Computed values

* AlIrTcTa (F-43m, No. 216): PET-OMat-S (machine-learned potential) arithmetic mean of the Voigt and Reuss shear moduli 124.2 GPa, Hill-averaged Young's modulus 318.3 GPa, elastic modulus C11 407.3 GPa, elastic modulus C12 160.3 GPa, elastic modulus C44 124.7 GPa, Poisson's ratio (Hill) 0.281
* InNb12Sb3 (Pmmm, No. 47), neutral Nb monovacancy (VNb) (site 3 of 5), periodic cell with 32 atoms: r2SCAN (remark: doubtful: the average over energy may be far from the value at the Fermi level itself, and can even change the other way) D(E) averaged from about 0.4 eV below to about 0.4 eV above EF 0.814 states/eV per atom
* Cd4CsP3 (P4/mmm, No. 123), neutral H interstitial defect (H_i), 32 atoms per supercell, pure elements as reference: PBEsol defect formation energy 0.53 eV
* Ag2Y3La(110) surface (P4/mmm, No. 123), thickness t = 5.1 Å: PBEsol D(E) averaged from about 0.2 eV below to about 0.2 eV above EF 1.286 states/eV per atom
* CaRuRhC2 (I-4m2), Mn substituting for Ru, 1 in 5: LDA (remark: doubtful: it includes the strain energy of another functional's geometry) substitution energy E_sub -0.62 eV
* Pt2TaHfSi2 (Pmn21, No. 31): r2SCAN ΔEf -0.95 eV per atom
* Sr2Ba2SiGe (P-4m2, No. 115): TPSSh theoretical electronic band gap 0.47 eV
* magnesium aluminium oxide spinel (Fd-3m, No. 227), In substitutional on Mg (InMg), site fraction 1/8: HSE06 (remark: doubtful: it includes the strain energy of another functional's geometry) substitution energy E_sub 5.87 eV
* Al2AgCo(100) surface (I-4m2, No. 119), thickness t = 7.3 Å: r2SCAN mean nearest-neighbour (NN) spacing 2.406 angstrom, separation of the film's two opposite outermost atomic planes 6.570 angstrom, min. internuclear distance 2.314 angstrom
* PtHfGe (P-62m, No. 189): r2SCAN D(E) averaged from about 0.4 eV below to about 0.4 eV above EF 0.355 states/eV per atom
* Al3CuAu2Hf3 (P-62m, No. 189): PET-MAD-S 1.6 (machine-learned potential) lowest ω_opt(Γ) (< 0 if imaginary) 89.02 cm^-1
* Co2Zr2Sc3 (C2/m, No. 12): SevenNet-l3i5 (machine-learned potential) (remark: without LO-TO splitting) maximum zone-center phonon frequency (no LO-TO splitting) 196 cm^-1